Y2SiSe in R-3m was studied in TM, where its E_f equals -1.41 eV/atom.

the Lu-Zr-Ag compound Lu4ZrAg5 in P4/mmm (applied [001]–[110] shear of +3.6%) was studied in r2SCAN+SOC, where its average DOS within approximately ±0.2 eV of the Fermi level equals 0.754 states/eV per atom.

Hf4ZrCo5 in P4/mmm was studied in GGA-PBEsol, where its mean atomic volume equals 15.1 A^3/atom.

Within EAM (force field), the Zr-Au compound ZrAu4 in I4/m (+1% equibiaxial strain in (001)) is found to have an elastic strain energy of 0.203 meV atom⁻¹ and an average of the two in-plane principal stresses (tension taken as positive) of 0.116 GPa.